HSE06 predicts that a two-dimensional crystal of NaO4TiW (P3m1) (1 layer) has a calculated energy band gap of 0.00 eV.
optB88-vdW predicts that C2Ge3Si5 (I-4m2) has a N(E) within ~0.2 eV of EF of 0.077 states/eV per atom.
PET-OMat-S (machine-learned potential) predicts that Al12Mo2TiW (P-1) has a V/N of 15.3 Å^3/atom.
GGA-PBE gives As5Nb8P3 (P1) an average distance between As and its 6 nearest neighbours of 2.615 Å.